DFT results

When Fr2Mg2S3 (C2/m) is calculated with r²SCAN+rVV10, the energy above the convex hull is 23 meV/atom, the mass per unit volume is 4.66 g/cm3 and the heat of formation with spin-orbit effects included is -1.544 eV/atom.